PBEsol predicts that CdAl4P4S (space group R3m) has a heat of formation of -0.59 eV atom⁻¹.

r2SCAN+rVV10 gives ZrTiZnN (space group P2/m) a cell volume per atom of 14.5 Å³ per atom.

r2SCAN0 gives ZnIn2SnO6 (space group R3, No. 146) (+1.2% uniaxial strain along [0001]) a theoretical direct band gap of 4.087 eV.

HSEsol gives BaMgAl (space group I4/mmm, No. 139) (-1% uniaxial strain along [110]) a cell volume per atom of 31.0 Å³ per atom.

SCAN+rVV10 predicts that InAl4N5 (space group R-3m, No. 166) (at 12 GPa) has a cell volume per atom of 8.6 Å³ per atom.

EAM (force field) gives MoPt2Au2 (space group P-3m1, No. 164) (+2% uniaxial strain along [1-100]) a lowest Γ-point phonon frequency excluding acoustic modes (imaginary reported as negative) of 27.71 1/cm.

PBEsol predicts that ZrGeO4 (space group I41/a) (+1.5% biaxial strain in the (001) plane) has a lowest Γ-point phonon frequency excluding acoustic modes (imaginary reported as negative) of 160.3 1/cm.

optB86b-vdW predicts that Hg2Sn2Bi3As (space group C2, No. 5) (remark: doubtful: it includes the strain energy of another functional's geometry) has a heat of formation of 0.12 eV atom⁻¹.

PBEsol predicts that TiTaCr4 (space group F-43m) (-2% biaxial strain in the (110) plane) has a density of states N(E) averaged over approximately EF ± 0.2 eV of 0.635 states/eV per atom, a ΔE vs. the undeformed cell of 12.31 meV per atom and a mean in-plane stress σ∥ (positive = tensile) of -7.596 GPa.

vdW-DF-C09 gives Y2AuZnSi2 (space group P-6m2, No. 187) a cell volume per atom of 19.7 Å³ per atom.

HISS predicts that Ca2PdZn2 (space group Immm, No. 71) has a theoretical bandgap of 0.00 eV.

PET-OMat-S (machine-learned potential) gives CoFePt2 (space group I-4m2, No. 119) (remark: not the ground state) an elastic stiffness constant C44 of 110.3 GPa, a VRH Poisson's ratio of 0.263, a vL (polycrystal) of 3.889 km s⁻¹, a polycrystalline transverse sound velocity of 2.205 km s⁻¹ and a Debye temperature from elastic constants of 304.6 K.